Computed values

AgCu7O4 [P2/m]; GGA-PBEsol; a-axis lattice constant: 4.297 Å; length of lattice vector b: 5.723 Å; unit-cell parameter c: 6.490 Å
Hf3InN4 [Pm-3m]; GGA-PBEsol; a-axis lattice constant: 4.547 Å
WMoSe4 [P-6m2], N substituting for Se (next to 3 W), 1 in 16; PBE+D3(BJ); a-axis lattice constant: 3.260 Å; unit-cell parameter c: 12.75 Å; mean dopant–neighbour distance over the 3 closest atoms: 2.004 Å; lattice volume change on a per-atom basis: -1.321 %
WGeSi [P4/nmm]; GGA-PBEsol; a-axis lattice constant: 3.251 Å; unit-cell parameter c: 8.018 Å
hexagonal LaCl3 [P63/m]; GGA-PBEsol; a-axis lattice constant: 7.436 Å; unit-cell parameter c: 4.317 Å; calculated density: 3.940 g/cm^3; average distance from each atom to its closest neighbor: 2.918 Å; shortest interatomic contact: 2.918 Å [measured: a = 7.483, c = 4.364 Å (hexagonal), density = 3.848 g/cm³ (hexagonal, 298 K, X-ray density)]
defect chalcopyrite CdGa2Se4 [I-4], under +3% of biaxial strain in the (001) plane; GGA-PBEsol; a-axis lattice constant: 5.897 Å; unit-cell parameter c: 10.40 Å [measured: unstrained CdGa2Se4 (defect chalcopyrite, I-4): a = 5.743, c = 10.73 Å (298 K)]
Ti2MoSi6 [C222], vanadium substitutional on Mo, 1 in every 4 substituted; r²SCAN; a-axis lattice constant: 4.673 Å; length of lattice vector b: 8.109 Å; unit-cell parameter c: 6.480 Å; mean dopant–neighbour distance over the 10 closest atoms: 2.617 Å; lattice volume change on a per-atom basis: -0.466 %
Sn7Si [P-43m], P substituting for Si, 1 in 4; GGA-PBEsol; a-axis lattice constant: 6.404 Å; mean dopant–neighbour distance over the 4 closest atoms: 2.661 Å; lattice volume change on a per-atom basis: 0.625 %
ZrTiN [Pmn21]; LDA; a-axis lattice constant: 3.124 Å; length of lattice vector b: 5.125 Å; unit-cell parameter c: 5.102 Å
Al2Cu [P-3m1]; GGA-PBEsol; a-axis lattice constant: 2.842 Å; unit-cell parameter c: 6.162 Å
InGaSe2, 2D slab; GGA-PBEsol; a-axis lattice constant: 3.875 Å; length of lattice vector b: 10.48 Å; thickness between the outermost atoms: 3.440 Å
BiPO4 [Cmcm]; r²SCAN; a-axis lattice constant: 6.993 Å; length of lattice vector b: 6.386 Å; unit-cell parameter c: 7.185 Å; calculated density: 6.292 g/cm^3; average distance from each atom to its closest neighbor: 1.681 Å; shortest interatomic contact: 1.531 Å [measured: BiPO4 (P21/m): density = 6.323 g/cm³]
Mg3FeB8 [Cmmm]; GGA-PBE; a-axis lattice constant: 6.747 Å; length of lattice vector b: 10.50 Å; unit-cell parameter c: 3.029 Å
ZnSnO3 [C2/m]; GGA-PBE; a-axis lattice constant: 11.42 Å; length of lattice vector b: 3.250 Å; unit-cell parameter c: 8.436 Å
BaScGeH [P-6m2]; r²SCAN; a-axis lattice constant: 4.717 Å; unit-cell parameter c: 4.763 Å
WMoTe4 [Pmn21]; r2SCAN+D3(BJ); a-axis lattice constant: 3.495 Å; length of lattice vector b: 6.293 Å; unit-cell parameter c: 14.16 Å; calculated density: 8.427 g/cm^3; average distance from each atom to its closest neighbor: 2.738 Å; average interlayer spacing: 7.079 Å